As measured, unstrained MgV2O4 (spinel, Fd-3m) has a density of 4.246 g/cm³ (X-ray density). MgV2O4 (I41/amd, No. 141) (+0.5% biaxial strain in the (001) plane) was studied in PBEsol, where its lattice constant a equals 5.877 Å, its lattice constant c equals 8.381 Å, its density equals 4.365 g/cm³, its mean distance to the nearest neighbour equals 1.959 Å, its shortest distance from V to its first shell of neighbours equals 2.000 Å and its longest distance from V to its first shell of neighbours equals 2.022 Å.
ordered Hf0.25Zr0.75O2 (P-4m2, No. 115) (-4.5% biaxial strain in the (001) plane) was studied in PBE, where its lattice constant a equals 3.451 Å, its lattice constant c equals 10.81 Å, its density equals 7.478 g/cm³, its mean distance to the nearest neighbour equals 2.029 Å, its shortest distance from Hf to its first shell of neighbours equals 2.021 Å and its longest distance from Hf to its first shell of neighbours equals 2.021 Å.
Zn6S5Se (P3m1, No. 156) was studied in PBEsol, where its lattice constant a equals 3.820 Å, its lattice constant c equals 18.76 Å, its density equals 4.425 g/cm³ and its mean distance to the nearest neighbour equals 2.329 Å.
Within r2SCAN, Hf2ZrO6 (I4/mmm, No. 139) is found to have a lattice constant a of 3.573 Å, a lattice constant c of 15.16 Å, a density of 9.339 g/cm³, a mean distance to the nearest neighbour of 2.184 Å, a shortest distance from O to its first shell of neighbours of 2.182 Å and a longest distance from O to its first shell of neighbours of 2.197 Å.
Within PBE+D3(BJ), Ga4TeSe2S (P3m1) (-3% biaxial strain in the (0001) plane) is found to have a lattice constant a of 3.705 Å, a lattice constant c of 16.18 Å, a density of 5.151 g/cm³, a mean distance to the nearest neighbour of 2.453 Å, a shortest distance from Te to its first shell of neighbours of 2.588 Å and a longest distance from Te to its first shell of neighbours of 2.588 Å.
ordered Si0.5Sn0.5 (P3m1, No. 156) (-1.5% biaxial strain in the (0001) plane) was studied in PBE, where its lattice constant a equals 4.221 Å, its lattice constant c equals 14.09 Å, its density equals 4.484 g/cm³, its mean distance to the nearest neighbour equals 2.537 Å, its shortest distance from Sn to its first shell of neighbours equals 2.599 Å and its longest distance from Sn to its first shell of neighbours equals 2.873 Å.
Within PBEsol, TiVO4 (Cmmm, No. 65) (-1.2% biaxial strain in the (100) plane) is found to have a lattice constant a of 6.469 Å, a lattice constant b of 6.424 Å, a lattice constant c of 2.842 Å, a density of 4.578 g/cm³, a mean distance to the nearest neighbour of 1.908 Å and a shortest distance from V to its first shell of neighbours of 1.892 Å.
Nb3MoRu4 (Pmmm, No. 47) (at 5 GPa) was studied in r2SCAN, where its lattice constant a equals 2.957 Å, its lattice constant b equals 5.968 Å, its lattice constant c equals 6.930 Å, its density equals 10.58 g/cm³, its mean distance to the nearest neighbour equals 2.690 Å and its shortest distance from Mo to its first shell of neighbours equals 2.655 Å.
Ti3W9Al4 (C2, No. 5) (+1.6% biaxial strain in the (001) plane) was studied in PBE, where its lattice constant a equals 7.197 Å, its lattice constant b equals 7.217 Å, its lattice constant c equals 9.905 Å, its density equals 12.30 g/cm³, its mean distance to the nearest neighbour equals 2.575 Å and its shortest distance from Ti to its first shell of neighbours equals 2.441 Å.
Within PBE, Bi4PO4Cl (C2/m) (-3% biaxial strain in the (001) plane) is found to have a lattice constant a of 12.23 Å, a lattice constant b of 3.768 Å, a lattice constant c of 8.325 Å, a density of 8.563 g/cm³, a mean distance to the nearest neighbour of 2.386 Å and a shortest distance from Bi to its first shell of neighbours of 2.219 Å.
Within rev-vdW-DF2, Ge2SbGaTe5 (P3m1, No. 156) is found to have a lattice constant a of 4.195 Å, a lattice constant c of 16.72 Å, a density of 6.352 g/cm³, a mean distance to the nearest neighbour of 2.927 Å, a shortest distance from Ga to its first shell of neighbours of 2.786 Å and a longest distance from Ga to its first shell of neighbours of 3.091 Å.
LaLuO3 (P3m1, No. 156) was studied in r2SCAN, where its lattice constant a equals 3.763 Å, its lattice constant c equals 17.82 Å, its density equals 8.246 g/cm³ and its mean distance to the nearest neighbour equals 2.315 Å.
Within PBEsol, InAlO3 (R32, No. 155) is found to have a lattice constant a of 5.193 Å, a lattice constant c of 13.62 Å, a density of 5.944 g/cm³, a mean distance to the nearest neighbour of 1.976 Å, a shortest distance from O to its first shell of neighbours of 1.929 Å and a longest distance from O to its first shell of neighbours of 2.076 Å.
Within PBEsol, a sheet of MoReS2Se2 is found to have a lattice constant a of 3.139 Å, a lattice constant b of 5.547 Å, a mean distance to the nearest neighbour of 2.420 Å, a height between the outermost atoms of 3.433 Å, a shortest distance from S to its first shell of neighbours of 2.356 Å and a longest distance from S to its first shell of neighbours of 2.442 Å.
Within PBE, VHfCN (P4/mmm, No. 123) (-2% biaxial strain in the (001) plane) is found to have a lattice constant a of 3.094 Å, a lattice constant c of 4.346 Å, a density of 10.20 g/cm³, a mean distance to the nearest neighbour of 2.173 Å, a shortest distance from C to its first shell of neighbours of 2.173 Å and a longest distance from C to its first shell of neighbours of 2.188 Å.
Within PBEsol, BaAg2TiSe4 (I222, No. 23) (-3% biaxial strain in the (010) plane) is found to have a lattice constant a of 6.416 Å, a lattice constant b of 7.790 Å, a lattice constant c of 8.135 Å, a density of 5.856 g/cm³, a mean distance to the nearest neighbour of 2.539 Å and a shortest distance from Se to its first shell of neighbours of 2.395 Å.